Within strained cells' levels (r2SCAN, without spin-orbit coupling), SnSe2 in P42/nmc (temperature: 300, bands: hse06, carriers: electrons, doping: 19) is found to have an electron DP constant of 3.0 eV. Within r2SCAN+rVV10, 3R-ZrCl2 is found to have a computed direct band gap of 1.58 eV. Within HSE06, on the structure from r2SCAN, of the electrons alone, at long wavelengths, Cs2Zn(N3)4 in Pca21 is found to have a birefringence at the HSE06 level of 0.198 and a refractive index from the HSE06 hybrid functional of 1.612. Ca(OH)F in P213 (gap: G0W0) was studied in the Bethe-Salpeter equation (on r2SCAN's bands, from G0W0's gap), where its computed excitation energy of the lowest bright exciton (using the G0W0 quasiparticle gap) equals 8.00 eV. Cd2PCl in I-42d was studied in DFT (r2SCAN), where its r2SCAN-calculated ε_inf equals 5.64. CsCdIn2 in Cmcm was studied in r2SCAN+rVV10, where its enthalpy of formation equals -0.1 eV per atom. HgScO2 in R-3m was studied in r2SCAN+rVV10, where its net magnetic moment μ equals 0.0 μB per atom. NaBiTi2O6 in Pc was studied in DFT (r2SCAN), where its enthalpy of formation equals -2.6 eV per atom.